Relaxed structures from a DFT study of Ta(NMe2)5 adsorbed on fluorinated β-Ga2O3(010), with 2.9 terminal F and 8.7 bridging F per nm²

They can include metastable forms and reference structures, such as a clean host or a free molecule. Learned potentials proposed many of the starting structures, and made any amorphous part.

A slab (C10F32Ga48H30N5O56Ta), relaxed in r2SCAN+rVV10 with the first 48 atoms held:
182
Lattice="11.595 0 0 -2.9132 11.8541 0 0 0 34" pbc="T T F"
F 0.421 1.846 5.002
F 6.207 1.847 5.006
F 2.45 10.017 5.001
F 8.243 10.016 5
F 1.438 5.93 5.186
F 7.235 5.929 5.186
F 4.337 5.929 5.371
F 10.134 5.93 5.371
Ga 0.072 5.023 6.224
Ga 5.868 5.022 6.224
Ga 2.802 6.839 6.224
Ga 8.6 6.838 6.224
F 1.545 0.019 6.572
F 7.342 0.02 6.572
Ga 1.179 1.976 6.566
Ga 6.975 1.976 6.567
O 1.456 3.825 6.609
F 4.438 3.794 6.647
O 7.253 3.825 6.608
F 10.237 3.793 6.646
O 1.418 8.035 6.608
O 7.216 8.034 6.609
F -1.565 8.067 6.646
F 4.232 8.066 6.645
Ga 1.692 9.885 6.566
Ga 7.489 9.884 6.566
F 1.327 11.842 6.574
F 7.125 11.844 6.573
O 0.003 5.939 7.832
O 2.871 5.923 7.832
O 5.801 5.938 7.832
O 8.669 5.922 7.832
O 2.711 2.022 7.922
O 8.508 2.022 7.923
Ga 2.882 4.02 7.894
Ga 8.68 4.019 7.893
Ga -0.009 7.841 7.893
Ga 5.79 7.84 7.894
O 0.161 9.838 7.921
O 5.959 9.839 7.92
Ga 4.268 1.071 8.055
Ga 10.066 1.071 8.054
O 0.104 1.823 8.086
O 5.9 1.823 8.087
O 2.77 10.037 8.085
O 8.567 10.038 8.085
Ga -1.396 10.79 8.053
Ga 4.402 10.79 8.053
Ga -0.041 4.834 9.304
Ga 5.752 4.841 9.324
Ga 2.909 7.021 9.305
Ga 8.721 7.015 9.312
O 4.144 3.967 9.399
O 9.949 3.951 9.375
O -1.281 7.914 9.368
O 4.522 7.889 9.375
O 7.321 3.828 9.47
O 1.541 3.854 9.473
O 1.348 8.039 9.471
O 7.137 7.998 9.459
O 4.257 0.096 9.627
O 10.071 0.054 9.576
Ga 7.128 1.832 9.565
Ga 1.348 1.876 9.56
Ga 1.533 10.04 9.573
Ga 7.325 9.999 9.55
O -1.395 11.822 9.568
O 4.418 11.778 9.607
O 0.038 5.896 10.814
O 8.602 5.96 10.826
Ga 8.749 4.048 10.883
Ga 2.98 4.096 10.944
O 5.825 5.822 10.891
O 2.813 6.015 10.851
Ga -0.095 7.822 10.882
Ga 5.72 7.751 10.876
O 2.785 2.092 11.029
O 8.584 2.06 10.985
O 0.087 9.816 10.984
O 5.903 9.77 10.978
O 8.53 9.876 11.045
Ga 10.171 1.081 11.105
O 5.984 1.897 11.098
O 0.159 1.999 11.067
O 2.679 9.98 11.107
Ga -1.486 10.802 11.099
Ga 4.352 1.07 11.233
Ga 4.33 10.77 11.175
Ga 0.003 4.875 12.32
Ga 2.834 7.116 12.314
O 4.487 7.814 12.344
O 9.966 4.139 12.389
Ga 5.77 4.761 12.409
Ga 8.635 6.944 12.362
O -1.35 7.738 12.351
Ga 1.445 1.956 12.549
O 7.378 3.888 12.525
O 1.561 3.967 12.5
O 4.115 4.089 12.493
O 7.088 7.895 12.458
O 1.249 7.985 12.49
Ga 7.27 9.911 12.511
O 1.439 0.044 12.579
Ga 7.251 1.829 12.576
Ga 1.433 10.049 12.618
O 7.242 11.821 12.571
O 4.397 11.772 12.738
O 4.275 0.105 12.827
F 5.716 2.084 13.717
F 2.958 9.717 13.746
O 8.682 2.084 13.82
F -0.149 2.179 13.772
F 0.116 5.957 13.799
F 2.972 6.06 13.794
Ga 5.606 7.825 13.839
Ga -0.251 7.92 13.839
F 8.796 9.678 13.791
O -0.023 9.753 13.824
Ga 8.839 3.943 13.869
F 5.947 5.903 13.853
F 8.613 5.939 13.891
O 5.972 9.644 13.874
O 2.685 2.23 13.991
Ga 2.892 4.107 14.058
Ga 10.092 0.901 14.161
Ga -1.419 10.942 14.155
Ga 4.611 10.771 14.319
Ga 4.111 1.144 14.475
F 0.033 0.023 15.037
F 4.39 4.056 15.32
F -0.228 11.809 15.269
F 6.067 11.829 15.282
H 1.563 6.56 15.483
F 4.928 7.642 15.456
F -0.794 7.68 15.492
H 0.463 3.14 15.65
F 9.24 4.094 15.578
H -0.032 4.836 15.652
H 6.359 2.823 15.781
H 6.793 1.107 15.853
N 2.05 4.529 15.884
F 3.805 10.784 15.867
C 0.646 4.112 16.096
H 5.901 5.453 16.25
C 2.119 5.983 16.216
H 3.148 6.347 16.226
N 4.735 1.538 16.287
C 6.183 1.888 16.298
H 1.591 1.572 16.399
H 7.236 4.536 16.984
H 2.316 11.437 16.994
Ta 3.537 3.598 17.236
H 0.408 4.067 17.16
C 6.288 5.052 17.181
H 1.653 6.152 17.183
H 3.564 0.078 17.312
C 4.588 0.42 17.256
H 6.508 1.99 17.333
C 1.517 1.426 17.475
H 1.641 0.355 17.664
H 0.503 1.707 17.792
N 5.333 4.148 17.804
H 6.507 5.894 17.851
H 4.891 0.782 18.244
N 2.503 2.218 18.194
H 4.494 6.194 18.625
N 2.897 4.809 18.724
H 2.913 6.914 18.889
H 6.781 3.337 19.082
C 5.768 3.753 19.13
C 3.545 6.05 19.131
H 1.063 3.849 19.156
H 0.987 5.615 19.151
C 1.613 4.75 19.409
C 2.553 1.833 19.589
H 5.119 2.984 19.554
H 2.995 0.835 19.7
H 5.786 4.607 19.819
H 1.543 1.791 20.015
H 3.135 2.546 20.171
H 3.704 6.066 20.217
H 1.759 4.781 20.497

A slab (C10F32Ga48H30N5O56Ta), relaxed in r2SCAN+rVV10 with the first 48 atoms held:
182
Lattice="11.595 0 0 -2.9132 11.8541 0 0 0 34" pbc="T T F"
F 0.421 1.846 5.002
F 6.207 1.847 5.006
F 2.45 10.017 5.001
F 8.243 10.016 5
F 1.438 5.93 5.186
F 7.235 5.929 5.186
F 4.337 5.929 5.371
F 10.134 5.93 5.371
Ga 0.072 5.023 6.224
Ga 5.868 5.022 6.224
Ga 2.802 6.839 6.224
Ga 8.6 6.838 6.224
F 1.545 0.019 6.572
F 7.342 0.02 6.572
Ga 1.179 1.976 6.566
Ga 6.975 1.976 6.567
O 1.456 3.825 6.609
F 4.438 3.794 6.647
O 7.253 3.825 6.608
F 10.237 3.793 6.646
O 1.418 8.035 6.608
O 7.216 8.034 6.609
F -1.565 8.067 6.646
F 4.232 8.066 6.645
Ga 1.692 9.885 6.566
Ga 7.489 9.884 6.566
F 1.327 11.842 6.574
F 7.125 11.844 6.573
O 0.003 5.939 7.832
O 2.871 5.923 7.832
O 5.801 5.938 7.832
O 8.669 5.922 7.832
O 2.711 2.022 7.922
O 8.508 2.022 7.923
Ga 2.882 4.02 7.894
Ga 8.68 4.019 7.893
Ga -0.009 7.841 7.893
Ga 5.79 7.84 7.894
O 0.161 9.838 7.921
O 5.959 9.839 7.92
Ga 4.268 1.071 8.055
Ga 10.066 1.071 8.054
O 0.104 1.823 8.086
O 5.9 1.823 8.087
O 2.77 10.037 8.085
O 8.567 10.038 8.085
Ga -1.396 10.79 8.053
Ga 4.402 10.79 8.053
Ga -0.04 4.849 9.319
Ga 5.766 4.851 9.313
Ga 2.916 7.012 9.329
Ga 8.703 7.017 9.317
O 4.157 3.974 9.374
O 9.956 3.962 9.373
O -1.281 7.889 9.373
O 4.522 7.887 9.403
O 7.331 3.843 9.468
O 1.54 3.859 9.468
O 1.341 8.011 9.465
O 7.129 8.01 9.476
O 10.064 0.05 9.578
O 4.259 0.06 9.584
Ga 7.141 1.845 9.564
Ga 1.345 1.858 9.554
Ga 1.541 10.003 9.561
Ga 7.323 9.99 9.559
O -1.394 11.8 9.586
O 4.405 11.785 9.607
O 8.61 5.981 10.847
Ga 2.976 4.091 10.88
Ga 8.78 4.065 10.89
O 0.082 5.873 10.856
O 5.849 5.872 10.854
O 2.836 6.013 10.892
Ga -0.096 7.783 10.884
O 2.78 2.091 10.971
O 8.588 2.072 10.972
Ga 5.681 7.784 10.953
O 0.085 9.772 10.98
O 5.874 9.771 10.998
Ga 4.352 1.086 11.122
Ga 10.16 1.08 11.108
O 5.973 1.938 11.084
O 0.164 1.976 11.066
O 2.709 9.892 11.075
O 8.502 9.881 11.072
Ga -1.492 10.767 11.118
Ga 4.306 10.787 11.18
Ga 5.851 4.81 12.343
O 4.208 4.084 12.356
O 10.029 4.134 12.372
Ga 0.06 4.891 12.401
Ga 2.855 7.033 12.426
Ga 8.628 7 12.37
O -1.328 7.729 12.36
Ga 1.434 1.907 12.534
O 1.606 3.922 12.532
O 7.421 3.894 12.492
O 4.505 7.739 12.52
O 1.267 7.941 12.524
O 7.076 7.932 12.54
Ga 7.221 9.942 12.546
O 1.444 0.008 12.602
Ga 7.238 1.881 12.576
Ga 1.425 9.952 12.552
O 1.378 11.852 12.603
O 7.226 11.85 12.594
O 4.336 11.834 12.711
F 2.954 9.739 13.747
O 2.847 2.093 13.824
O 8.691 2.131 13.802
F -0.101 2.159 13.81
F 5.675 2.175 13.78
F 5.868 5.853 13.821
F 8.57 5.91 13.848
F 8.791 9.719 13.796
O -0.001 9.752 13.85
Ga 3.113 3.937 13.852
Ga 8.925 3.967 13.864
F 0.103 5.947 13.912
F 2.824 5.919 13.908
Ga -0.269 7.91 13.888
O 5.863 9.75 13.854
Ga 5.659 7.896 14.045
Ga 4.224 0.912 14.214
Ga 10.066 0.926 14.185
Ga -1.395 10.952 14.209
Ga 4.434 10.885 14.347
F 11.584 0.005 15.067
F 5.606 0.071 15.12
F 8.744 0.11 15.242
H 1.7 7.897 15.247
F 2.807 0.008 15.279
F -1.219 7.77 15.366
F 3.693 4.013 15.508
F 9.511 4.136 15.507
H 7.67 8.665 15.684
H 7.854 6.908 15.772
H 6.228 5.489 15.998
N 5.832 7.594 15.966
H 1.952 9.46 16.045
F 4.293 10.029 15.978
H 4.519 5.923 16.066
C 7.303 7.763 16.168
C 1.748 8.409 16.235
H 2.206 5.851 16.394
C 5.51 6.21 16.391
H 6.903 10.379 16.417
H 0.755 8.307 16.688
N 2.77 7.784 17.046
H 7.527 7.845 17.233
C 2.369 6.413 17.322
H 5.552 6.145 17.478
C 7.069 10.537 17.475
Ta 4.401 8.814 17.73
H 8.092 10.22 17.722
H 7.016 11.621 17.66
H 5.889 0.328 17.796
H 3.125 5.889 17.902
H 1.419 6.398 17.875
H 1.182 10.686 18.173
N 6.089 9.831 18.271
H 4.627 11.762 18.259
N 3.215 10.213 18.498
C 3.582 11.623 18.521
H 1.476 9.057 18.805
C 1.811 10.091 18.849
H 6.694 7.327 19.145
N 4.608 7.577 19.275
H 6.311 0.203 19.512
H 5.812 5.896 19.715
C 5.85 6.994 19.747
C 6.334 10.128 19.675
H 2.579 7.636 19.834
H 6.316 11.213 19.849
H 1.643 10.468 19.867
H 7.325 9.771 19.988
C 3.533 7.267 20.201
H 5.579 9.673 20.315
H 3.444 6.183 20.353
H 6.04 7.282 20.79
H 3.725 7.724 21.181
